Computed values

According to rev-vdW-DF2 with HSE06 band edges, a bromine-on-oxygen substitution in ferroelectric TaLiO3 in R3c, no. 161 (chemical potentials referenced to the elemental phases) (remark: not checked against measurements) has a formation energy with Fermi level in mid gap of 4.08 eV and a most stable charge with Fermi level in mid gap of 1 e. According to PBE0-D3(BJ) on r²SCAN+rVV10 geometries, the reaction Si-O + NH3 → Si-NH2 + H-O of one molecule with one Si-O bond in La2Si2O7 with an amorphous structure (avg. over 2 typical bond sites) (remark: barely checked against measurements; a learned potential made the glass; probably about 0.2 eV too low, to judge by coupled cluster on molecules; the search is unsure in glasses with a metal; at some sites the attacked bond doesn't fully break; a higher saddle may lie on the way; at some sites it includes a lasting rearrangement of the glass) has a transition-state energy (relative to the free gas and the empty glass) of 2.17 eV.